When Ga(Si) in quartz (SiO2) (space group No. 154) (charge +1, spin 1, about C1 symmetry, nucleus: O with 1 Si at 1.61 Å and 1 Ga at 1.74 Å, 2.86 Å from the atom with the most spin) is calculated with HSE06 (remark: HSE06, which gave the structure, may spread the hole too far), the ¹⁷O principal hyperfine coupling constant (smallest in magnitude) is -3.36 MHz, the intermediate-magnitude principal value of the ¹⁷O hyperfine tensor is 5.07 MHz, the largest-magnitude principal value of the ¹⁷O hyperfine tensor is -11.5 MHz and the core correction A1c to the ¹⁷O Fermi-contact hyperfine coupling is 6.71 MHz.

When Li(i) in baddeleyite-type HfO2 (charge 0, spin 1/2, about C1 symmetry, nucleus: O with 4 Hf at 2.12 to 2.28 Å, 2.13 Å from the atom with the most spin) is calculated with HSE06 (remark: this charge is never the stable one), the ¹⁷O principal hyperfine coupling constant (smallest in magnitude) is 4.05 MHz, the intermediate-magnitude principal value of the ¹⁷O hyperfine tensor is 5.90 MHz, the largest-magnitude principal value of the ¹⁷O hyperfine tensor is -16.3 MHz and the core correction A1c to the ¹⁷O Fermi-contact hyperfine coupling is 3.85 MHz.

We ran HSE06 on V(O) in α-Al2O3 (space group No. 167) (charge +1, spin 1/2, about C2 symmetry, nucleus: O with 4 Al at 1.86 to 2.00 Å, 1.93 Å from the atom with the most spin, mean of 2 alike) and found that its ¹⁷O principal hyperfine coupling constant (smallest in magnitude) is -11.1 MHz, its intermediate-magnitude principal value of the ¹⁷O hyperfine tensor is -11.2 MHz, its largest-magnitude principal value of the ¹⁷O hyperfine tensor is -22.9 MHz and its core correction A1c to the ¹⁷O Fermi-contact hyperfine coupling is 2.84 MHz.